B6P5As [Cm], Si substituting for P (site 5 of 5), 10% Si by r2SCAN -> unit cell dimension a 10.77 Å, b-axis length 3.237 Å, lattice parameter c 9.172 Å, mean dopant–neighbour distance over the 4 closest atoms 2.016 Å, change in average atomic volume 0.642 %